bare W(110), MoO2Cl2 adsorbed on a full inhibitor layer of dichlorodimethylsilane (bound by SiMe2Cl2 → SiC2H6* + 2 Cl*; 2.0 per nm²), less one molecule per cell,, 1.48 nm² cell by transition-state theory on r²SCAN+rVV10 (remark: not checked against measurements; with estimated vibrations) -> Arrhenius desorption activation energy of the intact molecule at 400 °C 4.89 eV, log10 of the pre-exponential for desorption of the adsorbed molecule without reaction, in s⁻¹, at 400 °C 18.0, log10 k_des (k_des in s⁻¹) for desorption of the intact molecule at 250 °C -29.2, log10 k_des (k_des in s⁻¹) for desorption of the intact molecule at 400 °C -18.6, log10 k_des (k_des in s⁻¹) for desorption of the intact molecule at 550 °C -12.0
Cu2O(100) with 5.6 bridging OH/nm² (model of native copper oxide), H2 adsorbed, 1.43 nm² supercell by transition-state theory on optB88-vdW//r²SCAN+rVV10 (remark: not checked against measurements) -> Arrhenius desorption activation energy of the intact molecule at 250 °C 0.00 eV, log10 k_des (k_des in s⁻¹) for desorption of the intact molecule at 150 °C 12.2, log10 k_des (k_des in s⁻¹) for desorption of the intact molecule at 250 °C 12.2, log10 k_des (k_des in s⁻¹) for desorption of the intact molecule at 350 °C 12.2, log10 k_des (k_des in s⁻¹) for desorption of the intact molecule at 450 °C 12.2